Computed values

With DFT-r2SCAN, we obtain for a dilute As impurity in monoclinic V3Mn5Si16 (P21/m) a solution energy of As of 0.95 eV, a dissolution energy of arsenic at saturation of 1.20 eV, a volume change per As solute atom of 4.5 Å^3 and a ΔH_sol(saturation) − ΔH_sol(elemental reference) of 0.25 eV.
Calculations on a dilute As solute in tetragonal WSi2 (I4/mmm) with DFT-r2SCAN yield a solution energy of As of 0.84 eV, a dissolution energy of arsenic at saturation of 0.96 eV, a volume change per As solute atom of 2.9 Å^3 and a ΔH_sol(saturation) − ΔH_sol(elemental reference) of 0.11 eV.